Computed values

## distorted perovskite calcium hafnium sulfide
DFT (r2SCAN) results
quadrupole coupling size (Hf): 352 MHz
highest NQR line (Hf): 71.6 MHz

## Mg3In2Se6 (space group R3)
r2SCAN+rVV10 results
shear modulus: 15.3 GPa
Young's modulus: 40.1 GPa
Poisson ratio: 0.31
density: 4.23 g/cm³
hydrostatic bulk modulus: 34.7 GPa
universal anisotropy index: 0.17